First-principles data

An O atom (in a molecule with no bond to the surface; bonded to H and S; donating an H bond to O) of intact adsorbed MeSO3H on non-crystalline SiO2 carrying 4.1 OH per nm² of surface (θ = 0.69 nm⁻²) was studied in HSE06 ΔSCF on r²SCAN+rVV10 geometries (remark: its lab check passed, but had no case like this; one small patch, and a learned potential made the glass; the surface is metastable, as it has a lower form), where its O 1s binding energy (referenced to the vacuum level of the adsorbate-free surface, calibrated to one measured line) equals 539.17 eV and its O 1s relative binding energy (substrate line set to zero) equals 1.00 eV.

Within HSE06 ΔSCF on r²SCAN+rVV10 geometries, a surface O atom (bonded to H and 2 Hf, and to Mo of the adsorbate; donating an H bond to O; 0.5 Å below the adsorbate-free surface's top heavy atom) beside the adsorbed product of the step Mo(CO)6 → Mo(CO)5* + CO on HfO2(-111) (monoclinic, hydroxylated, 2.3 terminal OH nm⁻² + 2.3 bridging OH nm⁻²) (θ = 0.76 nm⁻²) (remark: its lab check passed, but had no case like this; the product may have lower forms) is found to have an O 1s binding energy (referenced to the vacuum level of the adsorbate-free surface, calibrated to one measured line) of 536.50 eV and an O 1s relative binding energy (substrate line set to zero) of 1.31 eV.

Within PBEsol ΔSCF on r²SCAN+rVV10 geometries, an O atom (in OH; bonded to H, and to Si of the surface) of reacted acetylacetone (enol) (split into C5H7O (on Si) and OH (on Si)) on clean Si(100)-p(2×2) surface with asymmetric dimers (θ = 0.85 nm⁻²) (remark: other products may be lower) is found to have an O 1s binding energy (referenced to the vacuum level of the adsorbate-free surface, calibrated to one measured line) of 537.00 eV.

Within HSE06 ΔSCF on r²SCAN+rVV10 geometries, a surface O atom (bonded to Ga, and to Si of the adsorbate; 1.0 Å below the adsorbate-free surface's top heavy atom) beside reacted SiCl4 (split into Cl3Si (on O) and Cl (on Ga)) on amorphous InGaZnO4 with 6.9 OH per nm² (coverage 0.86 per nm²) (remark: its lab check passed, but had no case like this; one small patch, and a learned potential made the glass; the surface is metastable, as it has a lower form; other products may be lower) is found to have an O 1s binding energy (referenced to the vacuum level of the adsorbate-free surface, calibrated to one measured line) of 536.30 eV and an O 1s relative binding energy (substrate line set to zero) of 1.77 eV.

Within r²SCAN ΔSCF on r²SCAN+rVV10 geometries, a surface O atom (bonded to H, and to Sn of the adsorbate; 3.2 Å above the adsorbate-free surface's top heavy atom) beside reacted SnF4 (split into F3HOSn (with OH from the slab, on O) and F (on Al)) on hydroxylated α-Al2O3(0001), with 15.3 bridging OH per nm² (coverage 0.73 per nm²) (remark: its lab check passed, but had no case like this; other products may be lower; less sure, as electrons probably drifted into a level that the hole pulls down) is found to have an O 1s binding energy (referenced to the vacuum level of the adsorbate-free surface, calibrated to one measured line) of 536.42 eV, an O 1s relative binding energy (substrate line set to zero) of 2.18 eV and a final-state relaxation term in BE(O 1s) − BE(substrate O 1s) of 0.68 eV.